Relaxed structures from a DFT study of a Ga vacancy near the interface of Al2SiO5 on GaN(0001)

They can include metastable forms and reference structures, such as a clean host or a free molecule. Learned potentials proposed many of the starting structures, and made any amorphous part.

A periodic cell (Al30Ga74H4N75O76Si15, charge +1), relaxed in r2SCAN:
274
Lattice="11.4785 0 0 -0.4415 11.47 0 0.5053 -0.5656 23.5528" pbc="T T T"
N 3.605 0.924 0.041
N 1.01 10.139 0.04
N 0.483 1.665 0.055
N 2.708 3.966 0.095
N 8.089 5.554 0.092
N 10.295 7.851 0.065
N 7.254 8.612 0.06
N 9.4 10.875 0.08
Ga 8.476 0.727 0.495
Ga 5.402 1.492 0.509
Ga 3.655 7.541 0.538
Ga 10.703 3.003 0.645
Ga 7.587 3.733 0.557
Ga 4.519 4.516 0.59
Ga 1.433 5.297 0.637
Ga 9.894 6.01 0.609
Ga 6.713 6.83 0.63
Ga 5.861 9.838 0.565
Ga 2.833 10.552 0.587
Ga 2.258 2.193 0.687
Ga 0.599 8.336 0.656
Ga 8.957 9.086 0.726
Ga -0.311 11.383 0.716
N 8.496 0.684 2.484
N 5.42 1.444 2.499
N 7.62 3.735 2.534
N 3.64 7.562 2.54
N 5.866 9.879 2.537
N 2.317 2.189 2.617
N 10.716 2.974 2.595
N 4.533 4.496 2.569
N 1.454 5.292 2.592
N 9.854 6.038 2.571
N 6.748 6.81 2.591
N 0.589 8.33 2.594
N 8.974 9.099 2.645
N 2.78 10.611 2.557
N -0.318 11.376 2.639
Ga 6.743 0.181 3.165
Ga 3.662 0.916 3.189
Ga 8.942 2.459 3.167
Ga 5.853 3.228 3.17
Ga 2.773 3.99 3.199
Ga 11.169 4.762 3.209
Ga 8.076 5.527 3.169
Ga 4.969 6.291 3.163
Ga 1.912 7.06 3.235
Ga 10.302 7.814 3.227
Ga 7.181 8.597 3.199
Ga 4.101 9.337 3.181
Ga 1.03 10.111 3.237
Ga 9.379 10.897 3.221
Ga 0.556 1.697 3.251
N 6.754 0.172 5.138
N 8.967 2.45 5.136
N 8.087 5.522 5.135
N 4.981 6.294 5.129
N 3.657 0.913 5.153
N 0.578 1.688 5.202
N 5.859 3.23 5.165
N 2.776 3.977 5.169
N 11.179 4.749 5.158
N 1.91 7.053 5.187
N 10.305 7.823 5.179
N 7.189 8.596 5.156
N 4.1 9.344 5.159
N 1.021 10.113 5.194
N 9.396 10.888 5.171
Ga 5.41 1.42 5.742
Ga 7.657 3.735 5.718
Ga 6.745 6.8 5.741
Ga 0.127 -0.095 5.827
Ga 8.516 0.679 5.793
Ga 2.352 2.192 5.826
Ga 10.735 2.97 5.789
Ga 4.521 4.54 5.765
Ga 1.462 5.263 5.796
Ga 9.862 6.029 5.764
Ga 3.681 7.559 5.808
Ga 0.595 8.33 5.823
Ga 8.962 9.096 5.78
Ga 5.858 9.857 5.79
Ga 2.784 10.61 5.832
N 5.403 1.442 7.727
N 10.746 2.965 7.747
N 7.653 3.72 7.716
N 1.476 5.26 7.736
N 9.877 6.019 7.71
N 6.769 6.801 7.685
N 8.973 9.09 7.738
N 11.594 -0.106 7.794
N 8.521 0.677 7.753
N 2.368 2.167 7.792
N 4.544 4.551 7.771
N 3.7 7.539 7.77
N 0.615 8.332 7.782
N 5.851 9.864 7.758
N 2.784 10.606 7.811
Ga 5.856 3.236 8.037
Ga 8.101 5.537 8.27
Ga 10.311 7.809 8.333
Ga 7.204 8.581 8.332
Ga 6.74 0.194 8.354
Ga 0.581 1.679 8.406
Ga 8.992 2.452 8.354
Ga 2.772 3.981 8.44
Ga 11.204 4.75 8.373
Ga 1.937 7.024 8.392
Ga 4.092 9.309 8.43
Ga 9.382 10.856 8.425
Ga 3.686 0.901 8.485
Ga 5.042 6.324 8.497
Ga 1.009 10.12 8.454
N 8.06 5.553 10.196
N 6.731 0.198 10.264
N 9.003 2.462 10.325
N 2.671 3.92 10.321
N 11.176 4.762 10.328
N 1.945 7.007 10.336
N 10.32 7.796 10.268
N 7.181 8.518 10.287
N 0.545 1.637 10.364
N 5.687 3.471 10.401
N 4.086 9.265 10.412
N 9.305 10.831 10.411
N 3.689 0.819 10.468
N 0.944 10.119 10.463
Ga 6.531 6.708 10.732
Ga 9.846 6.055 10.848
Ga 5.911 9.792 10.838
Ga 2.355 2.185 10.942
Ga 7.923 3.858 10.944
N 5.002 4.231 10.863
Ga 0.58 8.271 10.924
Ga 8.449 0.7 10.96
Ga 10.805 2.987 10.969
Ga 1.517 5.228 11.003
Ga 8.935 8.979 11.002
Ga 11.48 -0.086 11.056
Ga 2.713 10.509 11.119
Ga 3.594 7.545 11.182
Ga 5.342 0.734 11.483
O 6.726 6.393 12.533
H 9.054 8.581 12.471
O 5.832 10.628 12.506
O 7.54 3.86 12.699
O 9.733 5.678 12.688
O 0.935 8.227 12.717
O 8.287 1.137 12.813
O 2.167 2.014 12.779
O 11.024 0.374 12.893
O 5.416 1.888 12.884
O 11.07 3.164 12.888
O 1.163 5.477 12.885
O 3.579 7.096 12.932
O 3.271 10.545 12.883
O 3.907 4.087 13.151
Al 0.56 1.764 13.538
Al 7.082 2.318 13.456
Al 11.105 4.851 13.482
Al 8.111 5.519 13.504
Al 3.755 2.356 13.705
Al 9.44 0.199 13.846
O 8.016 10.117 13.849
Al 2.182 6.585 13.869
Si 6.335 10.168 13.989
Al 6.166 7.073 14.097
Si 0.506 8.817 14.156
O 5.759 8.712 14.282
O 10.434 8.89 14.425
O 1.295 10.202 14.427
Si 2.811 10.842 14.405
O 7.959 7.112 14.49
Si 4.234 4.721 14.583
O 3.411 0.933 14.691
Al 8.75 8.669 14.739
O 5.522 5.628 14.816
O 8.672 4.559 14.874
O 6.401 -0.275 15.134
O 7.092 2.43 15.123
O 1.111 7.533 15.052
O 0.713 1.726 15.215
O 2.933 5.54 15.232
O 11.141 5.258 15.257
O 9.627 0.757 15.424
O 4.113 3.252 15.371
O 3.507 10.297 15.852
Si 9.705 4.778 16.021
O 8.49 9.298 16.292
Al 11.54 6.769 16.433
Al 1.067 0.879 16.616
Si 6.641 2.461 16.619
Al 5.58 -0.37 16.665
O 10.048 3.384 16.834
O 5.311 1.5 16.917
Al 3.641 2.408 16.91
O 9.646 6.135 16.947
O 0.745 10.62 16.877
Al 9.464 1.368 16.98
O 1.717 3.519 17.024
Al 2.727 5.038 17.069
O 6.522 3.915 17.251
O 11.101 8.203 17.329
O 2.674 0.993 17.381
Al 2.624 10.643 17.421
O 7.774 1.653 17.547
O 1.407 6.211 17.458
Al 11.642 3.267 17.715
O 6.669 6.804 17.747
O 6.49 10.156 17.732
O 3.855 6.615 17.76
Si 8.108 9.725 17.752
O 11.258 1.414 17.882
O 3.931 3.882 17.935
Si 0.345 9.449 17.949
O 9.349 -0.273 18.167
Al 8.392 6.749 18.223
O 1.971 9.063 18.198
O 4.18 10.79 18.232
Al 2.37 7.345 18.483
Si 5.296 6.913 18.563
Al 5.534 4.095 18.669
O 8.446 8.478 18.733
Al 10.704 0.154 19.242
O 11.265 4.14 19.163
Al 5.437 10.086 19.23
O 11.198 10.2 19.199
O 8.782 5.335 19.286
O 4.965 8.324 19.321
Al 7.531 1.73 19.398
O 9.136 2.568 19.493
O 5.392 5.607 19.598
O 6.198 2.816 19.672
Si 9.722 4.122 19.694
O 7.106 0.068 19.945
O 2.066 6.976 20.092
O 10.669 0.904 20.897
O 5.357 10.049 21.1
O 1.741 -0.371 21.291
O 1.408 2.575 21.308
O 10.106 3.831 21.316
O 2.335 4.73 21.322
O 9.394 7.326 21.293
O 8.052 9.866 21.345
O 7.651 1.933 21.372
O 4.611 2.597 21.442
O 6.372 7.502 21.361
O 2.946 9.061 21.365
Al 9.428 2.147 21.536
Si 6.242 2.921 21.539
O 6.708 4.464 21.524
Al 5.692 5.876 21.526
O 0.261 6.015 21.473
Si 2.447 6.354 21.518
O 4.072 6.686 21.526
Al 4.625 8.447 21.518
O 0.245 8.649 21.453
Si 6.769 10.819 21.482
Al 0.457 4.238 21.58
Al 0.826 0.991 21.746
Al 7.941 8.152 21.715
Al 3.049 3.203 21.797
Si 1.531 9.597 21.812
Si 10.879 7.321 21.856
H 4.069 0.363 22.573
H 8.556 4.995 22.624
H 9.912 10.229 22.614
N 7.195 -0.342 23.267
N 9.479 1.936 23.437
N 6.326 2.69 23.442
N 2.328 6.523 23.382
N 11.708 4.171 23.524
N 5.492 5.717 23.547
N 4.646 8.74 23.497

A periodic cell (Al30Ga74H4N75O76Si15, charge -3), relaxed in r2SCAN:
274
Lattice="11.4785 0 0 -0.4415 11.47 0 0.5053 -0.5656 23.5528" pbc="T T T"
N 3.579 0.919 0.003
N 0.46 1.666 0.035
N 2.69 3.962 0.047
N 10.276 7.852 0.044
N 7.231 8.613 -0.002
N 0.985 10.133 0.023
N 8.067 5.555 0.059
N 9.373 10.876 0.051
Ga 8.446 0.722 0.493
Ga 5.374 1.491 0.493
Ga 7.561 3.734 0.541
Ga 3.63 7.528 0.522
Ga 5.837 9.827 0.54
Ga 10.68 3.006 0.634
Ga 4.502 4.51 0.562
Ga 1.409 5.291 0.607
Ga 9.873 6.003 0.591
Ga 6.691 6.835 0.599
Ga 0.579 8.329 0.645
Ga 2.814 10.547 0.575
Ga 2.237 2.192 0.666
Ga 8.922 9.084 0.7
Ga -0.34 11.382 0.703
N 8.466 0.687 2.46
N 5.392 1.444 2.456
N 7.593 3.74 2.492
N 4.506 4.497 2.518
N 1.423 5.294 2.547
N 9.826 6.04 2.537
N 6.718 6.815 2.544
N 3.611 7.56 2.502
N 5.841 9.88 2.495
N 2.752 10.615 2.525
N 2.287 2.193 2.58
N 10.686 2.982 2.567
N 0.557 8.334 2.566
N 8.942 9.103 2.61
N -0.351 11.38 2.612
Ga 6.71 0.183 3.161
Ga 3.638 0.923 3.182
Ga 0.525 1.705 3.241
Ga 8.908 2.467 3.167
Ga 5.828 3.229 3.154
Ga 2.748 3.998 3.183
Ga 11.14 4.768 3.205
Ga 8.043 5.53 3.161
Ga 4.943 6.288 3.158
Ga 1.88 7.06 3.216
Ga 10.268 7.817 3.221
Ga 7.149 8.596 3.192
Ga 4.077 9.34 3.165
Ga 1.001 10.116 3.228
Ga 9.345 10.899 3.22
N 6.723 0.178 5.104
N 3.628 0.93 5.116
N 8.929 2.461 5.106
N 5.835 3.229 5.089
N 2.741 3.992 5.118
N 11.144 4.76 5.133
N 8.051 5.529 5.094
N 4.946 6.294 5.095
N 1.865 7.066 5.14
N 7.154 8.6 5.124
N 4.074 9.356 5.11
N 0.536 1.701 5.168
N 10.264 7.832 5.153
N 0.987 10.126 5.161
N 9.362 10.897 5.151
Ga 11.573 -0.08 5.828
Ga 8.476 0.696 5.802
Ga 5.39 1.451 5.767
Ga 2.315 2.213 5.808
Ga 10.689 2.983 5.797
Ga 7.601 3.743 5.75
Ga 4.511 4.512 5.774
Ga 1.435 5.276 5.793
Ga 9.815 6.034 5.772
Ga 6.711 6.801 5.756
Ga 3.64 7.57 5.785
Ga 0.557 8.342 5.821
Ga 8.917 9.104 5.789
Ga 5.829 9.865 5.796
Ga 2.761 10.622 5.816
N 8.486 0.698 7.74
N 5.378 1.44 7.679
N 2.311 2.199 7.738
N 10.705 2.987 7.732
N 7.623 3.745 7.665
N 4.511 4.513 7.684
N 1.44 5.292 7.708
N 9.835 6.036 7.696
N 6.724 6.801 7.67
N 3.629 7.576 7.696
N 8.922 9.108 7.72
N 5.829 9.862 7.732
N 11.563 -0.08 7.772
N 0.561 8.366 7.758
N 2.754 10.616 7.758
Ga 8.043 5.532 8.305
Ga 10.258 7.827 8.335
Ga 6.698 0.197 8.375
Ga 3.643 0.934 8.404
Ga 0.543 1.714 8.41
Ga 8.93 2.494 8.392
Ga 5.829 3.246 8.368
Ga 2.776 4.014 8.439
Ga 11.177 4.773 8.377
Ga 4.945 6.283 8.421
Ga 1.897 7.06 8.39
Ga 7.152 8.564 8.383
Ga 4.071 9.315 8.443
Ga 0.995 10.154 8.449
Ga 9.346 10.877 8.423
N 5.966 3.122 10.19
N 8.067 5.545 10.224
N 4.969 6.437 10.249
N 10.278 7.821 10.248
N 6.698 0.173 10.296
N 8.989 2.497 10.343
N 2.585 3.964 10.281
N 11.155 4.797 10.319
N 1.882 7.08 10.325
N 7.189 8.565 10.309
N 3.633 0.925 10.358
N 0.501 1.676 10.361
N 4.057 9.332 10.381
N 0.981 10.189 10.436
N 9.313 10.869 10.389
Ga 7.546 3.789 10.828
Ga 9.808 6.053 10.829
Ga 8.425 0.73 10.923
Ga 5.391 1.528 10.909
Ga 2.314 2.254 10.881
Ga 1.504 5.29 10.948
Ga 6.66 6.738 10.876
Ga 0.553 8.343 10.868
Ga 5.851 9.843 10.904
Ga 11.489 -0.06 11.028
Ga 10.732 3.028 10.954
Ga 8.921 9.027 11.003
Ga 3.677 7.47 11.082
Ga 2.818 10.62 11.083
H 9.154 8.766 12.5
O 2.21 2 12.741
O 7.592 3.805 12.7
O 9.788 5.695 12.691
O 6.896 6.443 12.689
O 0.488 8.386 12.673
O 6.115 10.142 12.655
O 8.305 1.034 12.825
O 5.434 1.77 12.815
O 11.073 0.37 12.917
O 11.124 3.202 12.901
O 1.23 5.514 12.892
O 3.552 7.229 12.909
O 3.27 10.479 12.881
O 4.001 4.058 13.139
Al 7.075 2.244 13.376
Al 0.606 1.79 13.505
Al 11.165 4.901 13.453
Al 8.191 5.391 13.467
Al 3.842 2.282 13.596
Al 9.491 0.187 13.853
Al 2.381 6.466 13.873
O 8.257 10.027 14.131
Si 0.593 8.753 14.184
Si 6.537 9.991 14.156
Al 6.388 7.01 14.297
Si 2.829 10.822 14.368
O 1.294 10.184 14.469
Si 4.373 4.624 14.576
O 3.415 0.917 14.684
O 8.158 7.002 14.669
O 6.016 8.601 14.782
O 8.751 4.466 14.88
O 5.628 5.552 14.877
O 1.434 7.551 14.978
O 10.676 8.395 14.967
Al 8.907 8.546 15.003
O 7.142 2.365 15.071
O 6.533 -0.329 15.177
O 0.752 1.77 15.199
O 3.055 5.426 15.237
O 11.138 5.416 15.24
O 4.262 3.152 15.336
O 9.717 0.806 15.422
O 3.543 10.29 15.833
Si 9.73 4.91 16.005
Al 0.117 6.994 16.248
Al 1.081 0.913 16.597
Si 6.697 2.409 16.56
O 8.674 9.202 16.561
Al 5.195 11.007 16.642
Al 9.552 1.711 16.808
Al 3.766 2.332 16.838
O 5.402 1.425 16.926
O 10.114 3.505 16.852
O 0.747 10.645 16.893
Al 2.74 5.032 17.027
O 9.552 6.177 16.992
O 1.697 3.561 17.052
O 6.565 3.858 17.214
O 1.407 6.241 17.326
O 2.701 1.008 17.358
Al 2.651 10.657 17.375
O 7.887 1.665 17.497
O 11.216 8.158 17.545
O 6.619 6.758 17.744
Al 11.67 3.338 17.781
O 3.821 6.588 17.763
O 6.496 10.071 17.784
O 11.222 1.463 17.858
O 3.971 3.83 17.865
Si 0.395 9.498 18.013
Si 8.116 9.664 17.953
Al 8.334 6.711 18.249
O 2.03 9.11 18.211
O 4.191 10.779 18.211
Al 2.302 7.343 18.414
O 9.252 -0.389 18.478
Al 5.56 4.06 18.615
Si 5.251 6.882 18.565
O 8.32 8.372 18.937
Al 10.679 0.199 19.241
Al 5.402 10.059 19.234
O 11.282 10.316 19.235
Al 7.571 1.681 19.347
O 11.27 4.149 19.265
O 8.737 5.3 19.316
O 4.924 8.291 19.331
O 9.157 2.558 19.488
O 6.246 2.796 19.633
O 5.364 5.557 19.58
Si 9.692 4.112 19.73
O 6.988 0.084 19.952
O 2.032 6.957 20.032
O 10.678 0.923 20.913
O 5.323 10.013 21.099
O 1.776 -0.364 21.308
O 7.662 1.911 21.349
O 1.412 2.561 21.268
O 10.062 3.829 21.347
O 2.305 4.725 21.274
O 9.383 7.308 21.287
O 6.347 7.471 21.331
O 2.909 9.012 21.349
O 8.009 9.881 21.323
O 4.607 2.626 21.371
O 0.216 8.661 21.43
Si 6.25 2.908 21.491
Al 0.437 4.234 21.526
O 6.714 4.453 21.491
Al 5.668 5.847 21.503
O 0.258 6.026 21.456
Si 2.407 6.354 21.472
O 4.04 6.656 21.48
Al 4.598 8.41 21.492
Si 6.719 10.821 21.472
Al 9.422 2.133 21.554
Al 7.918 8.152 21.633
Al 0.831 0.988 21.737
Al 3.042 3.208 21.757
Si 10.865 7.324 21.846
Si 1.515 9.589 21.807
H 4.037 0.352 22.536
H 8.536 4.994 22.593
H 9.881 10.239 22.585
N 7.161 -0.342 23.246
N 2.302 6.52 23.343
N 9.456 1.929 23.434
N 6.305 2.681 23.393
N 11.689 4.165 23.479
N 5.469 5.708 23.502
N 4.619 8.725 23.466

A periodic cell (Al30Ga74H4N75O76Si15, charge -2, net moment 1 μB), relaxed in r2SCAN:
274
Lattice="11.4785 0 0 -0.4415 11.47 0 0.5053 -0.5656 23.5528" pbc="T T T"
N 3.604 0.934 0.029
N 0.481 1.671 0.044
N 7.252 8.617 0.036
N 1.014 10.146 0.035
N 2.707 3.973 0.088
N 8.092 5.565 0.069
N 10.298 7.857 0.063
N 9.399 10.884 0.07
Ga 8.475 0.739 0.5
Ga 5.401 1.504 0.508
Ga 7.588 3.745 0.55
Ga 4.521 4.527 0.595
Ga 1.434 5.305 0.647
Ga 9.889 6.018 0.624
Ga 6.713 6.838 0.629
Ga 3.66 7.546 0.551
Ga 5.864 9.844 0.568
Ga 2.838 10.564 0.598
Ga 2.257 2.2 0.695
Ga 10.699 3.007 0.651
Ga 0.601 8.345 0.662
Ga 8.95 9.095 0.724
Ga -0.312 11.391 0.719
N 8.496 0.707 2.475
N 5.422 1.464 2.478
N 7.624 3.759 2.51
N 3.644 7.579 2.534
N 5.872 9.9 2.525
N 2.319 2.209 2.613
N 10.716 2.995 2.589
N 4.535 4.518 2.554
N 1.455 5.314 2.585
N 9.851 6.056 2.569
N 6.748 6.828 2.576
N 0.591 8.351 2.587
N 8.972 9.118 2.632
N 2.785 10.637 2.553
N -0.317 11.396 2.63
Ga 6.74 0.207 3.183
Ga 3.674 0.944 3.214
Ga 8.936 2.488 3.188
Ga 5.861 3.249 3.177
Ga 2.779 4.016 3.216
Ga 11.17 4.785 3.227
Ga 8.07 5.545 3.197
Ga 4.975 6.308 3.193
Ga 1.914 7.082 3.249
Ga 10.301 7.835 3.241
Ga 7.182 8.611 3.218
Ga 4.107 9.36 3.194
Ga 1.033 10.134 3.249
Ga 9.378 10.915 3.232
Ga 0.556 1.718 3.263
N 6.75 0.213 5.133
N 8.962 2.491 5.131
N 5.869 3.26 5.12
N 8.081 5.55 5.139
N 4.985 6.319 5.138
N 4.106 9.378 5.143
N 3.673 0.96 5.162
N 0.579 1.721 5.195
N 2.783 4.018 5.159
N 11.185 4.785 5.157
N 1.908 7.09 5.181
N 10.307 7.853 5.17
N 7.19 8.62 5.154
N 1.028 10.147 5.186
N 9.403 10.915 5.164
Ga 0.133 -0.063 5.846
Ga 8.518 0.713 5.802
Ga 5.432 1.496 5.815
Ga 2.353 2.241 5.838
Ga 10.73 3.006 5.804
Ga 7.631 3.765 5.795
Ga 4.552 4.539 5.805
Ga 1.472 5.3 5.824
Ga 9.853 6.06 5.795
Ga 6.749 6.829 5.805
Ga 3.683 7.595 5.823
Ga 0.592 8.366 5.846
Ga 8.959 9.12 5.811
Ga 5.866 9.893 5.813
Ga 2.796 10.649 5.843
N 8.54 0.706 7.732
N 10.756 3.011 7.738
N 7.642 3.754 7.723
N 4.556 4.557 7.737
N 9.879 6.067 7.709
N 6.755 6.834 7.734
N 8.978 9.114 7.736
N 5.86 9.908 7.741
N 11.615 -0.061 7.795
N 5.426 1.526 7.756
N 2.359 2.246 7.784
N 1.485 5.317 7.752
N 3.693 7.601 7.755
N 0.615 8.389 7.785
N 2.792 10.657 7.797
Ga 6.755 0.232 8.365
Ga 3.687 0.97 8.438
Ga 0.585 1.732 8.415
Ga 8.991 2.495 8.365
Ga 5.868 3.325 8.445
Ga 11.198 4.802 8.391
Ga 8.093 5.568 8.391
Ga 5.018 6.322 8.437
Ga 1.94 7.094 8.423
Ga 10.31 7.844 8.373
Ga 9.39 10.881 8.433
Ga 2.815 4.057 8.465
Ga 7.198 8.61 8.452
Ga 4.12 9.364 8.451
Ga 1.033 10.168 8.485
N 8.205 5.46 10.229
N 6.74 0.32 10.272
N 9.081 2.428 10.305
N 11.245 4.792 10.332
N 4.782 6.286 10.34
N 10.344 7.824 10.297
N 7.205 8.753 10.301
N 3.694 0.972 10.406
N 0.597 1.714 10.373
N 5.936 3.367 10.398
N 2.794 4.06 10.367
N 1.925 7.113 10.357
N 4.104 9.36 10.398
N 9.392 10.878 10.385
N 1.028 10.195 10.49
Ga 7.79 3.761 10.811
Ga 9.837 6.051 10.847
Ga 8.502 0.698 10.926
Ga 2.374 2.309 10.904
Ga 10.788 3.031 10.95
Ga 5.909 9.931 10.905
Ga 11.54 -0.035 11.03
Ga 5.451 1.571 10.951
Ga 1.53 5.319 10.959
Ga 0.587 8.355 10.958
Ga 8.915 9.011 10.997
Ga 2.857 10.649 11.113
Ga 3.654 7.611 11.161
Ga 5.258 4.87 11.516
H 9.299 8.834 12.472
O 6.461 5.894 12.646
O 5.903 10.517 12.607
O 7.734 3.672 12.674
O 9.769 5.651 12.707
O 8.389 1.016 12.814
O 5.47 1.838 12.838
O 2.263 2.117 12.779
O 0.913 8.205 12.791
O 11.132 0.351 12.907
O 11.126 3.16 12.89
O 1.198 5.485 12.876
O 3.217 10.401 12.908
O 4.211 4.196 13.021
O 3.58 7.121 12.955
Al 7.161 2.178 13.403
Al 11.145 4.848 13.445
Al 8.095 5.357 13.382
Al 0.632 1.782 13.506
Al 3.884 2.253 13.626
Al 9.529 0.097 13.829
Al 2.142 6.671 13.817
O 8.073 10.05 13.958
Si 6.378 10.06 14.036
Al 6.152 6.953 14.059
Si 0.493 8.819 14.221
O 7.965 7.047 14.253
O 5.837 8.599 14.415
Si 2.816 10.789 14.395
O 1.267 10.213 14.503
Si 4.237 4.764 14.562
O 10.438 8.833 14.577
O 3.456 0.884 14.666
Al 8.73 8.557 14.724
O 8.564 4.566 14.911
O 5.417 5.693 15.045
O 7.131 2.318 15.09
O 2.854 5.472 15.148
O 1.123 7.54 15.117
O 0.756 1.713 15.194
O 4.062 3.231 15.208
O 11.113 5.236 15.242
O 6.013 11.098 15.196
O 9.726 0.635 15.431
O 3.495 10.256 15.867
Si 9.666 4.755 15.98
Al 11.511 6.743 16.432
O 8.439 9.025 16.354
Al 1.018 0.787 16.562
Si 6.643 2.393 16.569
Al 5.115 11.051 16.651
Al 3.585 2.368 16.772
O 10.023 3.338 16.771
Al 9.445 1.303 16.939
O 5.277 1.476 16.853
O 9.635 6.105 16.936
O 0.706 10.552 16.919
O 1.721 3.481 16.967
Al 2.705 5.013 16.988
O 6.548 3.844 17.214
O 2.638 0.949 17.32
O 1.396 6.162 17.442
Al 2.608 10.611 17.417
O 7.759 1.579 17.532
O 11.105 8.121 17.451
Al 11.627 3.218 17.616
O 3.838 6.596 17.729
O 11.233 1.366 17.847
O 3.944 3.855 17.795
O 6.665 6.756 17.764
Si 8.092 9.625 17.762
O 6.488 10.096 17.76
Si 0.339 9.398 18.012
O 9.353 -0.366 18.135
Al 8.392 6.721 18.212
O 1.976 9.034 18.228
O 4.169 10.776 18.237
Si 5.274 6.877 18.544
Al 2.352 7.299 18.462
Al 5.517 4.06 18.595
O 8.42 8.426 18.814
O 11.259 4.102 19.062
Al 10.684 0.121 19.219
Al 5.424 10.045 19.221
O 11.196 10.177 19.249
O 8.792 5.307 19.277
O 4.944 8.287 19.311
Al 7.518 1.726 19.379
O 9.132 2.543 19.463
O 6.18 2.809 19.645
Si 9.743 4.09 19.641
O 5.343 5.557 19.568
O 7.106 0.073 19.952
O 2.059 6.957 20.082
O 10.666 0.891 20.875
O 5.364 10.026 21.082
O 1.748 -0.371 21.291
O 1.409 2.572 21.305
O 10.143 3.807 21.265
O 2.331 4.726 21.322
O 9.4 7.316 21.295
O 6.372 7.486 21.338
O 8.054 9.861 21.336
O 7.652 1.958 21.35
O 4.607 2.601 21.427
O 2.945 9.055 21.355
Al 9.43 2.143 21.516
Si 6.239 2.927 21.525
O 6.707 4.468 21.498
Al 5.683 5.867 21.511
O 0.256 6.008 21.467
Si 2.444 6.351 21.515
O 4.068 6.68 21.509
Al 4.622 8.435 21.518
O 0.255 8.639 21.454
Si 6.769 10.81 21.473
Al 0.461 4.234 21.606
Al 0.82 0.987 21.738
Al 7.941 8.144 21.69
Al 3.048 3.201 21.801
Si 1.535 9.596 21.815
Si 10.882 7.315 21.861
H 4.062 0.372 22.562
H 8.564 5.015 22.602
H 9.908 10.24 22.604
N 7.193 -0.333 23.248
N 9.481 1.944 23.415
N 6.324 2.701 23.422
N 2.327 6.53 23.372
N 11.705 4.177 23.526
N 5.491 5.723 23.526
N 4.647 8.745 23.487
